Relaxed structures from a DFT study of the reaction Zr-O + HBr → Zr-Br + H-O of one molecule with one Zr-O bond in amorphous Zr2Al2O7

They can include metastable forms, forms that only their symmetry keeps from distorting, and reference structures, such as a clean host or a free molecule. Many lattices were held, and may come from another functional. Learned potentials proposed many of the starting structures, and made any amorphous part.

A cell of the film after the reaction (20 Al, 1 Br, 1 H, 70 O and 20 Zr atoms), relaxed in r2SCAN+rVV10:
112
Lattice="10.7148 -0.112 -0.1172 -0.1106 10.9551 0.1812 -0.1167 0.1838 10.5795" pbc="T T T"
O 9.442 2.387 0.045
O 4.923 0.773 0.129
O 8.804 7.217 0.117
O 7.83 10.623 0.103
Zr 9.872 0.271 0.422
O 1.454 7.557 0.426
O 6.9 5.341 0.59
O 9.437 4.952 0.829
Zr 3.009 0.293 0.974
O 3.588 8.986 1.042
O 0.868 3.275 1.318
O 2.763 5.202 1.25
Al 5.318 5.022 1.356
Al 8.218 6.173 1.534
O 7.578 2.941 1.591
O 0.958 10.701 1.588
O 4.763 6.641 1.656
Zr 5.529 8.511 1.837
O 9.367 9.567 1.904
Zr 9.624 3.283 2.113
Zr 2.779 7.058 2.077
O 9.948 1.206 2.269
O 3.211 2.255 2.326
O 7.347 7.52 2.46
Br 10.491 6.929 2.625
Al 0.325 9.535 2.71
Zr 2.152 3.922 2.797
O 5.247 4.179 2.873
O 6.434 9.91 2.904
O 8.128 5.024 3.09
O 3.226 10.852 3.176
O 5.706 1.433 3.537
Zr 6.794 3.171 3.458
O 0.207 4.324 3.528
O 1.785 8.663 3.502
O 4.265 8.121 3.648
Zr 8.319 8.994 3.553
Al 3.928 1.431 3.71
O 2.479 5.87 3.76
Al 9.605 0.895 3.964
O 8.979 2.624 4.065
H 1.375 8.121 4.243
O 10.47 10.069 4.17
Al 3.209 9.514 4.291
Al 6.25 10.874 4.434
O 8.071 10.938 4.443
Al 8.18 5.903 4.593
O 1.909 2.942 4.713
O 8.924 7.479 4.891
O 6.495 6.108 5.134
O 4.678 10.081 5.098
O 7.003 8.963 5.241
Zr -0.006 3.58 5.381
O 10.584 1.141 5.484
O 3.804 1.514 5.482
Zr 5.352 7.8 5.479
O 6.85 3.409 5.57
Al 2.375 6.011 5.55
O 9.326 5.171 5.744
O 3.855 4.808 5.858
O 1.042 7.403 5.918
O 2.161 9.853 5.862
Al 0.44 10.49 5.927
O 6.454 0.617 5.992
O 3.426 7.411 6.15
O 1.33 4.785 6.33
Al 10.048 7.321 6.251
Zr 2.879 3.112 6.605
Zr 5.711 4.805 6.636
O 9.862 9.164 6.71
O 9.298 2.974 7.05
Al 2.249 8.403 7.03
Zr 7.548 9.914 7.017
Zr 4.415 10.979 7.017
O 5.54 9.131 7.099
Zr 7.206 2.167 7.243
Al 10.275 1.431 7.393
O 8.672 0.609 7.503
O 5.182 2.934 7.46
Al 9.064 4.836 7.489
O 5.606 6.615 7.503
O 1.107 2.548 7.672
O 0.679 10.968 7.707
O 9.671 6.602 7.842
O 3.351 1.313 7.979
O 7.364 4.451 8.026
O 6.062 0.249 8.303
O 3.481 9.203 8.274
O 3.198 4.154 8.515
O 1.147 8.304 8.514
O 7.528 8.653 8.498
Al -0.09 9.566 8.463
Al 1.79 0.968 8.792
Zr 5.258 8.059 8.805
O 9.636 4.536 9.132
O 0.042 1.319 9.406
Zr 4.366 2.688 9.412
O 6.703 2.382 9.487
O 3.576 7.075 9.615
O 1.238 5.308 9.726
O 9.745 9.592 9.789
Zr 0.491 3.377 9.929
Al 3.036 5.373 9.92
Zr 10.442 6.578 9.85
Al 2.463 8.718 9.914
Al 6.393 0.668 9.985
O 2.071 10.501 9.972
O 2.387 2.113 10.181
Zr 7.828 4.018 10.195
Al 8.048 8.995 10.181
O 4.546 4.376 10.524
O 6.173 8.732 10.548

A cell of the film after the reaction (20 Al, 1 Br, 1 H, 70 O and 20 Zr atoms), relaxed in r2SCAN+rVV10:
112
Lattice="10.7148 -0.112 -0.1172 -0.1106 10.9551 0.1812 -0.1167 0.1838 10.5795" pbc="T T T"
O 4.94 0.81 0.144
O 9.455 2.401 0.059
O 7.821 10.611 0.167
O 8.904 7.391 0.289
Zr 9.895 0.307 0.382
O 1.435 7.588 0.482
O 6.962 5.418 0.609
O 9.472 5 0.841
Zr 3.03 0.304 0.991
O 3.664 9.042 0.99
O 0.866 3.238 1.336
O 2.768 5.217 1.272
H 9.446 8.551 1.263
Al 5.37 5.079 1.367
O 7.58 2.994 1.59
Al 8.278 6.201 1.61
O 0.934 10.831 1.618
O 4.78 6.685 1.655
Zr 5.561 8.543 1.846
O 9.521 9.389 1.832
Zr 9.629 3.27 2.116
Zr 2.784 7.114 2.168
O 9.784 1.137 2.262
O 3.257 2.299 2.339
O 7.409 7.561 2.522
Zr 2.178 3.942 2.8
Br 10.528 6.89 2.847
Al 0.488 9.554 2.751
O 5.282 4.228 2.881
O 6.508 9.935 2.917
O 8.143 5.031 3.13
O 3.282 10.897 3.181
O 1.926 8.728 3.254
Zr 6.801 3.199 3.479
O 0.22 4.288 3.531
O 5.734 1.452 3.565
O 4.324 8.121 3.648
Al 3.948 1.461 3.731
Zr 8.362 8.985 3.68
O 2.515 5.851 3.8
Al 9.573 0.906 3.989
O 8.98 2.628 4.07
O 10.434 10.056 4.141
Al 3.17 9.493 4.252
Al 6.236 10.867 4.451
Al 8.188 5.901 4.643
O 8.082 10.918 4.567
O 1.934 2.933 4.725
O 8.877 7.49 5.011
O 4.649 10.074 5.102
O 6.498 6.105 5.167
O 6.973 8.969 5.241
Zr 0.026 3.571 5.39
O 10.593 1.129 5.477
O 3.824 1.527 5.505
Zr 5.328 7.794 5.485
O 6.86 3.417 5.592
Al 2.346 6.041 5.583
O 9.364 5.195 5.786
O 2.124 9.824 5.835
O 3.861 4.826 5.91
Al 0.427 10.464 5.92
O 6.432 0.622 6.015
O 1.046 7.324 6.105
O 3.431 7.432 6.158
O 1.346 4.753 6.345
Al 10.052 7.292 6.326
Zr 2.898 3.12 6.621
Zr 5.717 4.818 6.669
O 9.877 9.166 6.722
O 9.31 2.973 7.05
Al 2.228 8.397 7.049
Zr 7.535 9.932 7.013
Zr 4.406 10.97 7.025
O 5.534 9.132 7.105
Zr 7.213 2.174 7.259
Al 10.287 1.432 7.388
O 8.677 0.615 7.508
O 5.193 2.951 7.495
Al 9.084 4.828 7.519
O 5.591 6.612 7.548
O 1.124 2.541 7.673
O 0.69 10.976 7.708
O 9.647 6.609 7.927
O 3.374 1.318 8.002
O 7.383 4.46 8.051
O 6.089 0.222 8.329
O 3.458 9.226 8.274
O 7.539 8.616 8.459
Al -0.083 9.585 8.474
O 3.186 4.159 8.569
O 1.136 8.321 8.581
Al 1.805 0.975 8.795
Zr 5.226 8.069 8.814
O 9.664 4.517 9.154
O 0.048 1.347 9.4
Zr 4.376 2.715 9.441
O 6.738 2.388 9.496
O 3.552 7.099 9.628
O 1.255 5.332 9.753
O 9.699 9.673 9.761
Zr 0.526 3.385 9.941
Zr 10.497 6.576 9.889
Al 6.407 0.686 10.004
Al 3.057 5.395 9.974
Al 2.461 8.738 9.951
O 2.04 10.515 10.001
Al 7.997 9.024 10.108
O 2.4 2.122 10.194
Zr 7.837 4.046 10.213
O 4.606 4.421 10.536
O 6.197 8.703 10.54

A cell of the film with the gas or its products, at a minimum along the reaction's path (20 Al, 1 Br, 1 H, 70 O and 20 Zr atoms), relaxed in r2SCAN+rVV10:
112
Lattice="10.7148 -0.112 -0.1172 -0.1106 10.9551 0.1812 -0.1167 0.1838 10.5795" pbc="T T T"
O 4.932 0.784 0.149
O 9.464 2.391 0.057
O 8.82 7.22 0.132
O 7.841 10.61 0.121
O 1.387 7.717 0.433
Zr 9.89 0.27 0.458
O 6.922 5.339 0.6
H 0.791 8.469 0.626
O 9.448 4.95 0.794
Zr 3.034 0.27 1.001
O 3.662 9.021 0.99
O 0.884 3.27 1.318
O 2.688 5.293 1.304
Al 5.357 5.035 1.397
O 7.591 2.931 1.593
Al 8.252 6.169 1.553
O 0.956 10.724 1.587
O 4.766 6.638 1.708
Zr 5.547 8.499 1.825
O 9.429 9.554 1.939
Zr 9.641 3.279 2.116
O 9.957 1.212 2.294
O 3.244 2.295 2.341
Zr 2.802 7.104 2.298
O 7.378 7.51 2.473
Br 10.534 6.911 2.682
Zr 2.167 3.935 2.803
Al 0.404 9.567 2.8
O 5.287 4.184 2.909
O 6.443 9.899 2.901
O 8.153 5.012 3.085
O 3.269 10.897 3.199
O 1.885 8.74 3.277
Zr 6.819 3.143 3.48
O 0.224 4.302 3.534
O 5.719 1.425 3.563
Zr 8.341 8.988 3.558
Al 3.937 1.465 3.739
O 4.282 8.102 3.665
O 2.524 5.83 3.854
Al 9.605 0.888 3.988
O 8.98 2.619 4.069
O 10.47 10.093 4.21
Al 3.149 9.499 4.265
Al 6.237 10.841 4.442
O 8.068 10.932 4.455
Al 8.189 5.904 4.586
O 1.933 2.926 4.73
O 8.928 7.476 4.915
O 6.503 6.1 5.145
O 4.65 10.041 5.112
O 6.997 8.962 5.231
Zr 0.007 3.554 5.382
O 10.586 1.144 5.51
O 3.825 1.514 5.515
Zr 5.345 7.8 5.485
O 6.836 3.373 5.592
Al 2.344 6.013 5.633
O 9.318 5.128 5.723
O 3.842 4.807 5.948
O 2.142 9.825 5.865
O 6.448 0.591 6.004
Al 0.447 10.484 5.954
O 1.05 7.312 6.082
O 3.448 7.402 6.185
Al 10.052 7.319 6.269
O 1.32 4.731 6.37
Zr 2.88 3.099 6.642
Zr 5.721 4.795 6.642
O 9.872 9.151 6.74
O 9.285 2.943 7.049
Al 2.238 8.381 7.034
Zr 7.564 9.901 7.01
Zr 4.411 10.956 7.028
O 5.57 9.114 7.115
Zr 7.185 2.138 7.266
Al 10.271 1.42 7.417
O 8.672 0.589 7.526
O 5.163 2.955 7.511
Al 9.037 4.776 7.452
O 5.633 6.587 7.551
O 1.107 2.529 7.717
O 0.681 10.966 7.724
O 9.584 6.565 7.827
O 3.358 1.303 8.005
O 7.357 4.418 8.038
O 6.065 0.244 8.318
O 3.509 9.207 8.271
O 1.17 8.314 8.538
O 7.566 8.656 8.506
Al -0.068 9.562 8.49
O 3.13 4.137 8.611
Al 1.793 0.958 8.812
Zr 5.288 8.043 8.811
O 9.642 4.498 9.098
O 0.04 1.305 9.431
O 6.706 2.369 9.508
Zr 4.347 2.703 9.459
O 3.55 7.103 9.658
O 1.215 5.359 9.783
Zr 10.31 6.457 9.772
O 9.79 9.571 9.837
Zr 0.531 3.364 9.933
Al 2.556 8.748 9.875
Al 6.396 0.658 10.001
Al 3.017 5.402 10.006
O 2.069 10.489 9.982
O 2.387 2.086 10.215
Zr 7.822 3.988 10.21
Al 8.067 8.998 10.19
O 4.518 4.398 10.593
O 6.214 8.695 10.551

A cell of the film after the reaction (20 Al, 1 Br, 1 H, 70 O and 20 Zr atoms), relaxed in r2SCAN+rVV10:
112
Lattice="10.7148 -0.112 -0.1172 -0.1106 10.9551 0.1812 -0.1167 0.1838 10.5795" pbc="T T T"
O 4.962 0.686 0.15
O 9.097 2.308 0.075
O 5.292 3.752 0.055
O 7.844 10.57 0.203
Zr 9.853 0.417 0.34
O 8.847 7.286 0.279
O 1.399 7.87 0.481
O 9.079 4.857 0.572
O 6.72 5.502 0.682
H 0.721 8.543 0.677
Zr 3.044 0.299 1.02
O 0.834 3.409 1.062
O 3.221 5.104 1.077
O 3.664 9.136 1.06
O 1.039 0.015 1.371
Al 5.121 5.072 1.366
Al 8.078 6.201 1.549
O 7.468 2.945 1.743
O 4.755 6.766 1.815
Zr 5.526 8.594 1.838
Zr 9.628 3.259 1.973
O 9.568 9.392 1.963
O 3.295 2.223 2.06
Zr 2.764 7.216 2.245
O 9.782 1.201 2.259
Br 0.147 6.259 2.494
Zr 2.312 3.883 2.611
O 7.373 7.564 2.605
Al 0.436 9.849 2.787
O 5.192 4.296 2.933
O 6.419 9.94 3.025
O 3.18 0.055 3.115
O 8.161 5.092 3.095
O 1.729 8.761 3.249
O 0.498 3.466 3.542
Zr 6.706 3.296 3.562
O 4.132 8.241 3.593
Zr 8.372 9.091 3.579
O 5.599 1.56 3.69
O 2.683 5.822 3.732
Al 3.786 1.622 3.769
Al 9.54 0.989 3.993
O 8.882 2.705 4.048
O 10.439 10.241 4.213
Al 6.287 0.045 4.305
Al 3.046 9.563 4.265
O 8.12 0.068 4.369
O 2.957 3.096 4.395
Al 8.198 6.019 4.575
O 9.21 7.466 4.704
O 4.672 10.02 5.077
Zr 5.36 7.903 5.246
Zr 10.5 3.466 5.272
O 6.562 6.178 5.312
O 7.191 8.84 5.317
O 10.607 1.247 5.497
Al 2.462 5.935 5.516
O 3.65 1.225 5.58
O 6.827 3.472 5.667
O 9.295 5.171 5.764
O 2.068 9.739 5.851
O 1.42 4.512 5.979
Al 0.417 10.514 5.966
O 1.122 7.115 6.144
O 3.543 7.393 6.092
O 6.368 0.58 6.156
O 3.87 4.893 6.153
Al 10.104 7.263 6.262
Zr 3.028 2.995 6.479
O 9.915 9.107 6.705
Zr 5.736 4.938 6.837
O 9.278 2.95 7.011
Al 2.263 8.288 6.997
O 5.585 8.893 6.997
Zr 7.528 9.858 7.064
Zr 4.349 10.772 7.056
Zr 7.235 2.212 7.224
O 8.654 0.609 7.506
Al 10.28 1.463 7.463
O 5.069 3.031 7.495
Al 9.045 4.766 7.542
O 1.243 2.533 7.615
O 0.629 10.995 7.725
O 9.514 6.567 7.855
O 3.417 1.211 8.007
O 5.608 6.391 8.144
O 7.412 4.329 8.152
O 3.471 9.177 8.191
O 1.192 8.332 8.493
Al -0.069 9.533 8.469
O 7.622 8.61 8.557
O 5.822 10.583 8.647
Al 1.807 0.943 8.779
O 3.034 4.185 8.938
Zr 5.358 8.179 8.877
O 10.001 4.382 8.959
O 6.625 2.086 9.281
O 0.069 1.518 9.39
Zr 4.381 2.565 9.466
Zr 1.013 3.571 9.658
O 3.578 7.297 9.772
Al 2.481 8.803 9.829
O 9.787 9.684 9.798
O 1.257 5.694 9.85
Al 2.984 5.674 9.91
Zr 10.129 6.293 9.862
Al 6.364 0.44 9.952
O 2.031 10.502 9.97
O 2.458 2.025 10.158
Al 8.13 9.017 10.245
Zr 7.33 3.847 10.408
O 6.283 8.704 10.643

A cell of the film with the gas or its products, at a minimum along the reaction's path (20 Al, 1 Br, 1 H, 70 O and 20 Zr atoms), relaxed in r2SCAN+rVV10:
112
Lattice="10.9056 -0.0565 -0.1702 -0.058 10.5838 0.0321 -0.1712 0.032 10.5591" pbc="T T T"
O 9.184 2.903 -0.096
Al 7.535 7.049 -0.095
O 3.39 5.015 0.094
Al 2.418 9.471 0.136
Zr 4.093 6.978 0.166
Zr 9.922 5.217 0.345
O 6.011 6.292 0.31
O 6.144 3.711 0.416
O 4.184 9.029 0.632
O 0.665 3.944 0.765
O 9.299 0.276 1.109
O 8.78 6.707 1.131
Zr 7.137 10.304 1.177
Zr 5.007 2.104 1.432
O 2.391 6.89 1.361
O 6.916 8.392 1.537
Zr 10.455 2.421 1.551
Al 6.08 5.044 1.642
O 3.364 0.925 1.743
O 7.423 1.887 1.71
Zr 2.143 4.891 1.853
O 2.19 9.412 1.953
O 5.59 0.209 2.233
O 3.399 3.276 2.328
O 9.267 3.96 2.294
O 4.596 5.791 2.348
O 10.164 8.7 2.349
Al 3.958 9.809 2.377
O 0.493 0.788 2.521
O 0.286 5.905 2.554
Zr 1.129 7.889 2.555
Zr 8.364 7.726 2.801
Al 9.788 10.46 2.843
O 5.852 3.501 2.91
O 7.01 5.952 2.939
O 0.834 3.3 3.228
Zr 2.222 1.574 3.328
O 8.131 9.87 3.28
Al 5.459 6.982 3.448
O 4.45 8.415 3.455
Zr 7.608 2.588 3.642
O 9.502 1.584 3.796
O 2.615 5.281 3.892
Zr 10.366 4.689 3.951
Zr 4.287 4.166 4.153
O 3.296 10.573 4.187
O 2.106 7.863 4.321
H 10.492 8.353 4.339
O 9.295 6.623 4.367
O 6.858 7.836 4.363
O 6.726 1.117 4.713
O 8.354 4.152 4.728
O 3.355 2.493 4.758
O 5.304 5.859 4.946
Br 0.241 9.663 4.946
Al 3.525 8.943 5.039
Zr 7.062 9.706 5.221
Zr 7.473 5.979 5.317
Al 2.37 6.365 5.276
O 1.136 1.185 5.357
Al 10.416 1.807 5.353
O 0.615 5.986 5.514
Zr 4.733 1.254 5.638
O 5.546 3.239 5.633
O 5.085 9.767 5.699
O -0.082 3.555 5.849
O 8.85 8.854 5.931
O 3.58 7.457 6.237
Zr 10.252 7.364 6.333
O 2.904 5.052 6.476
O 9.423 1.08 6.64
O 2.377 9.505 6.773
Al 1.85 0.583 6.895
O 8.957 6.028 6.864
O 6.865 4.847 7.006
O 6.369 7.312 6.98
Zr 4.875 5.86 7.095
O 3.384 1.337 7.245
Zr 0.978 4.668 7.307
O 7.251 9.982 7.289
Al 6.166 3.211 7.364
O 5.764 1.498 7.483
Al 9.031 9.951 7.461
O 0.774 6.631 7.862
Al 3.268 8.337 7.856
O 10.331 8.711 7.922
O 0.761 1.453 8.005
Al 8.355 4.818 8.075
Al 6.37 8.693 8.068
O 4.848 4.097 8.244
O 10.066 4.114 8.236
O 4.716 9.34 8.363
Zr 9.773 2.096 8.522
O 7.62 3.046 8.504
O 1.965 3.568 8.75
O 4.177 6.842 8.666
Zr 4.571 0.679 8.869
O 9.187 0.191 9.054
Al 0.502 7.863 9.265
Al 3.583 3.933 9.403
O 2.292 8.186 9.388
O 2.572 0.237 9.514
Al 1.807 1.855 9.47
O 8.142 5.674 9.566
O 7.218 8.56 9.576
O 3.687 2.319 10.107
O 6.142 1.126 10.237
O -0.018 6.594 10.325
O 0.262 1.556 10.427
Al 7.252 2.674 10.381
Al 10.227 10.487 10.425
O 0.412 9.233 10.54

A cell of the film with the gas or its products, at a minimum along the reaction's path (20 Al, 1 Br, 1 H, 70 O and 20 Zr atoms), relaxed in r2SCAN+rVV10:
112
Lattice="10.9056 -0.0565 -0.1702 -0.058 10.5838 0.0321 -0.1712 0.032 10.5591" pbc="T T T"
O 9.162 2.897 -0.113
Al 7.511 7.111 -0.046
O 3.334 5.032 0.111
Al 2.404 9.468 0.129
Zr 9.868 5.2 0.191
Zr 4.064 6.973 0.22
O 5.996 6.309 0.306
O 6.142 3.73 0.389
O 4.165 9.02 0.639
O 0.62 4.025 0.815
O 9.303 0.318 1.115
O 8.765 6.617 1.14
Zr 7.154 10.287 1.144
Zr 4.99 2.112 1.407
O 2.332 6.917 1.412
Zr 10.445 2.423 1.533
O 6.955 8.36 1.541
Al 6.08 5.057 1.626
O 7.409 1.881 1.689
O 3.369 0.957 1.778
Zr 2.116 4.932 1.929
O 2.194 9.462 1.948
O 5.601 0.21 2.179
O 9.235 3.973 2.241
O 10.123 8.704 2.201
O 3.381 3.309 2.328
O 4.586 5.831 2.329
Al 3.968 9.838 2.37
O 0.486 0.811 2.525
Zr 1.111 8.001 2.617
O 0.352 5.989 2.849
Zr 8.413 7.713 2.806
O 5.854 3.508 2.864
O 6.987 5.946 2.949
Al 9.805 10.431 2.856
O 0.794 3.322 3.245
O 8.129 9.874 3.276
Zr 2.203 1.603 3.373
Al 5.467 7.01 3.438
O 4.522 8.485 3.459
Zr 7.546 2.509 3.634
O 9.495 1.65 3.802
Zr 10.2 4.567 3.911
O 2.669 5.257 3.968
Zr 4.34 4.164 4.135
O 3.366 0.023 4.177
O 2.251 7.844 4.306
H 0.634 6.282 4.389
O 9.264 6.554 4.356
O 6.881 7.82 4.368
O 6.676 1.069 4.696
O 8.255 4.104 4.698
O 3.39 2.528 4.76
Br 0.192 9.499 4.858
O 5.265 5.896 4.965
Al 3.537 8.981 5.056
Zr 7.024 9.68 5.226
O 1.178 1.336 5.346
Zr 7.45 5.952 5.289
Al 2.525 6.399 5.32
Al 10.433 1.818 5.354
O 0.677 6.125 5.395
O 5.602 3.233 5.6
Zr 4.718 1.264 5.653
O 10.737 3.558 5.733
O 5.065 9.778 5.753
O 8.788 8.875 5.953
O 3.638 7.499 6.291
Zr 10.205 7.453 6.275
O 9.413 1.102 6.629
O 2.861 5.117 6.579
Al 1.815 0.588 6.824
O 8.982 5.99 6.783
O 2.372 9.512 6.774
O 6.837 4.883 7.004
O 6.387 7.36 7.034
O 3.351 1.339 7.246
Zr 4.903 5.922 7.157
Zr 0.966 4.688 7.346
O 7.229 10.03 7.304
Al 6.156 3.239 7.353
O 5.741 1.535 7.484
Al 9.006 9.995 7.459
O 0.723 6.656 7.794
Al 3.269 8.376 7.885
O 10.286 8.735 7.911
O 0.745 1.446 7.992
Al 8.34 4.867 8.04
Al 6.371 8.748 8.114
O 4.826 4.114 8.241
O 10.059 4.193 8.361
O 4.711 9.37 8.399
Zr 9.761 2.126 8.498
O 7.629 3.077 8.466
O 4.188 6.876 8.719
O 1.928 3.585 8.758
Zr 4.549 0.711 8.865
O 9.179 0.24 9.055
Al 0.472 7.89 9.239
Al 1.797 1.85 9.446
Al 3.556 3.966 9.409
O 2.263 8.181 9.383
O 2.573 0.246 9.536
O 8.086 5.773 9.491
O 7.206 8.655 9.645
O 3.663 2.344 10.096
O 6.134 1.14 10.214
O -0.046 6.624 10.307
O 0.259 1.599 10.422
Al 7.233 2.671 10.364
Al 10.222 10.52 10.425
O 0.406 9.272 10.504

A cell of the film after the reaction (20 Al, 1 Br, 1 H, 70 O and 20 Zr atoms), relaxed in r2SCAN+rVV10:
112
Lattice="10.9056 -0.0565 -0.1702 -0.058 10.5838 0.0321 -0.1712 0.032 10.5591" pbc="T T T"
O 9.151 2.878 -0.12
Al 10.374 10.478 -0.125
O 3.348 5.035 0.109
Al 2.389 9.475 0.132
Zr 9.885 5.192 0.203
O 6.027 6.275 0.228
Zr 4.077 6.985 0.224
O 6.171 3.712 0.373
O 4.149 9.034 0.668
O 0.628 4.008 0.791
O 9.271 0.299 1.113
O 8.733 6.704 1.06
Zr 7.085 10.204 1.237
Zr 4.979 2.132 1.404
O 2.346 6.933 1.413
Zr 10.428 2.416 1.525
Al 6.113 5.058 1.599
O 7.386 1.843 1.726
O 3.339 0.996 1.798
Zr 2.113 4.941 1.899
O 6.661 8.297 1.861
O 2.17 9.488 1.951
O 5.555 0.244 2.215
O 9.279 4.035 2.176
O 10.131 8.701 2.201
O 3.405 3.359 2.317
O 4.665 5.95 2.268
Al 3.924 9.875 2.397
O 0.474 0.826 2.536
Zr 1.124 8.007 2.626
O 5.863 3.54 2.838
O 0.347 5.997 2.805
Zr 8.447 7.685 2.801
Al 9.795 10.431 2.847
O 7.053 5.911 2.932
O 0.802 3.337 3.233
Al 5.625 7.246 3.163
O 8.122 9.84 3.25
Zr 2.195 1.644 3.397
O 4.501 8.549 3.505
Zr 7.481 2.463 3.683
O 9.472 1.667 3.787
Zr 10.224 4.567 3.887
O 2.7 5.296 3.925
Zr 4.374 4.215 4.124
O 3.349 0.053 4.211
O 9.274 6.557 4.327
O 2.237 7.862 4.322
H 0.643 6.297 4.382
O 6.904 7.779 4.415
O 6.68 0.971 4.707
O 8.292 4.068 4.654
O 3.426 2.573 4.759
Br 0.172 9.515 4.867
O 5.299 5.854 5.016
Al 3.532 8.986 5.077
Zr 7.429 5.862 5.207
O 1.174 1.354 5.344
Al 10.42 1.823 5.341
Al 2.548 6.404 5.307
Zr 6.996 9.615 5.285
O 0.684 6.122 5.375
O 5.729 3.165 5.517
Zr 4.72 1.256 5.648
O 10.741 3.559 5.714
O 5.042 9.775 5.819
O 8.786 8.881 5.965
Zr 10.191 7.435 6.269
O 3.649 7.501 6.295
O 9.412 1.097 6.62
O 2.859 5.112 6.556
O 8.988 5.948 6.721
Al 1.809 0.588 6.82
O 2.358 9.507 6.787
O 6.852 4.872 6.983
O 3.345 1.337 7.236
Zr 4.939 5.949 7.166
O 6.387 7.382 7.217
Al 6.178 3.227 7.321
Zr 0.983 4.682 7.324
O 7.238 10.011 7.37
O 5.733 1.535 7.481
Al 9.02 9.993 7.455
O 0.712 6.648 7.787
Al 3.258 8.366 7.895
O 10.257 8.702 7.925
O 0.747 1.448 7.992
Al 8.377 4.823 7.983
O 4.834 4.105 8.201
Al 6.355 8.802 8.238
O 10.083 4.169 8.344
O 7.652 3.052 8.432
Zr 9.76 2.113 8.495
O 4.681 9.374 8.463
O 4.119 6.847 8.726
O 1.937 3.59 8.752
Zr 4.53 0.732 8.871
O 9.189 0.227 9.047
Al 0.468 7.881 9.242
Al 3.568 3.985 9.387
O 8.151 5.752 9.422
O 2.248 8.199 9.39
Al 1.784 1.864 9.452
O 2.566 0.268 9.558
O 7.123 8.702 9.839
O 3.672 2.365 10.092
O 6.124 1.103 10.238
O -0.023 6.607 10.321
O 0.247 1.591 10.426
Al 7.234 2.612 10.374
Al 7.36 7.044 10.365
O 0.39 9.266 10.508

A cell of the film with the gas or its products, at a minimum along the reaction's path (20 Al, 1 Br, 1 H, 70 O and 20 Zr atoms), relaxed in r2SCAN+rVV10:
112
Lattice="10.6867 0.0143 -0.0203 0.0135 10.9245 -0.0034 -0.0197 -0.003 10.4677" pbc="T T T"
Al 3.919 2.636 0.005
Br 9.732 8.835 -0.022
O 5.671 2.574 0.134
O 8.696 0.63 0.247
O 7.798 4.131 0.32
O 5.963 10.555 0.3
O 7.191 7.428 0.374
Zr 2.822 7.811 0.425
O 0.631 0.839 0.513
O 9.512 6.092 0.71
O 1.755 5.782 0.792
Al 9.505 4.312 1.082
O 2.876 3.02 1.396
O 1.979 9.762 1.367
O 5.138 4.611 1.52
Zr 5.622 6.606 1.492
H 0.104 10.443 1.533
O 4.55 8.368 1.791
O 7.731 9.678 1.752
Zr 6.742 3.191 1.925
Zr 8.545 7.669 1.94
Zr 2.049 1.265 2.092
Al 6.173 10.541 2.088
O 8.896 2.901 2.188
Zr 8.977 0.744 2.289
O 6.971 1.175 2.323
O 10.349 10.061 2.316
O 2.148 7.543 2.426
Al 1.083 5.995 2.527
O 7.382 6.118 2.496
O 10.563 4.646 2.559
Al 0.939 8.852 2.657
O 3.753 0.292 2.831
O 0.2 1.62 3.033
Zr 3.786 4.154 3.054
O 10.469 7.446 3.131
O 5.188 2.624 3.211
O 4.671 6.101 3.429
Zr 3.717 9.207 3.463
Al 10.266 3.211 3.6
O 5.816 9.842 3.653
O 2.583 2.423 3.82
O 7.151 4.175 3.833
O 2.123 5.22 3.793
O 7.95 7.945 3.978
O 1.701 9.483 4.077
O 8.568 10.704 4.166
Al 7.349 5.934 4.251
Zr 4.111 1.433 4.666
Al 7.243 9.531 4.753
O 9.072 2.452 4.888
Al 6.291 3.197 4.972
Al 4.511 6.552 5.113
O 4.603 3.73 5.201
O 0.326 3.882 5.218
Zr 9.725 7.678 5.235
O 4.096 8.234 5.184
Al 9.465 0.767 5.321
O 3.444 10.602 5.425
O 6.119 1.495 5.457
O 8.746 5.846 5.463
Al 1.678 5.173 5.552
O 6.205 6.317 5.583
O 0.568 0.694 5.65
Al 1.584 10.08 5.722
O 0.732 6.632 5.89
O 3.38 5.71 6.134
O 0 9.249 6.138
O 8.199 8.757 6.22
O 6.098 9.821 6.204
O 7.116 3.883 6.401
Zr 9.193 3.962 6.357
O 3.231 2.035 6.51
O 8.598 0.334 6.746
Al 4.229 9.47 6.698
Zr 1.273 2.218 6.804
Al 6.91 5.626 7.084
Zr 3.931 3.86 7.202
O 1.833 4.182 7.187
O 2.376 9.279 7.176
Zr 6.567 0.797 7.33
Al 6.744 8.611 7.446
Al 9.319 9.717 7.453
O 10.113 2.773 7.62
Zr 1.163 7.615 7.746
O 4.99 8.088 7.681
O 5.419 2.5 7.925
O 9.795 7.935 7.887
O 7.309 7.065 8.039
O 4.857 10.801 8.022
O 5.427 5.21 8.085
O 8.281 4.85 8.182
O 1.41 1.469 8.616
O 0.121 5.829 8.634
O 2.671 6.451 8.642
Al 4.443 6.674 8.556
O 7.536 9.822 8.582
O 10.423 10.646 8.577
O 7.862 1.913 8.665
Zr 6.782 3.48 9.091
Zr 8.946 6.557 9.224
O 3.299 3.74 9.266
Zr 9.984 1.611 9.375
Zr 1.477 4.71 9.587
O 1.321 8.431 9.589
Zr 1.672 10.514 9.686
Al 4.575 10.692 9.737
O 3.503 9.366 9.77
O 10.58 3.531 10.301
O 4.494 6.716 10.293
O 3.373 0.931 10.372
Al 7.645 10.095 10.378
